| crystal | space group | system | functional | WF [eV] | experiment |
|---|---|---|---|---|---|
| hexagonal Hf1 N1(11-20) surface | P63mc | d_slab = 8.6 Å | DFT-PBEsol | 3.64 | Hf1 N1 (Fm-3m): work function = 3.7 eV |
| Pd1 Sn4 | - | film, in (110) orientation,, thickness ≈ 8 Å | DFT-PBEsol | 4.27 | - |
| tetragonal Cu1 Fe2 Ni1(110) surface | P4/mmm | d_slab = 3.6 Å | DFT-PBE | 4.49 | - |
| Si1 Ti1 | - | film, in (001) orientation,, thickness ≈ 10 Å | DFT (LDA) | 4.32 | - |
| rhombohedral Ir1 Ru1 Si4(11-20) surface | R-3m | d_slab = 4.0 Å | DFT-PBE | 4.72 | - |
| rutile-type RuO2(001) surface | - | d_slab = 20.1 Å | DFT-r2SCAN | 4.41 | RuO2 (P42/mnm): work function = 5.1 eV |
| hexagonal Nb1 P1(11-20) surface | P-6m2 | d_slab = 8.2 Å | MS2 | 4.03 | - |
| hcp Zn | P63/mmc | (10-10) surface, 11.4 Å film | RPBE | 4.13 | Zn (hcp, P63/mmc): work function = 4.3 eV |